Compound & Symmetry & Case & Theory & Remark & Boron-11 hyperfine tensor eigenvalue closest to zero [MHz] & ¹¹B principal hyperfine component A2 (intermediate in magnitude) [MHz] & Principal ¹¹B hyperfine coupling constant with the largest absolute value [MHz] & Core-polarization contribution to the ¹¹B isotropic hyperfine coupling constant [MHz] \\
\hline
h-BN & P63/mmc & C on N's site next to interstitial H, at the measured lattice, charge -1, spin 1/2, about C3v symmetry, nucleus: B with 3 N at 1.45 Å, 3.32 Å from the atom with the most spin, mean of 3 alike & HSE06 hybrid DFT & this charge is never the stable one; in a test radical the isotropic part was over 25% off the all-electron value & 0.21 & 1.01 & 5.14 & -2.40 \\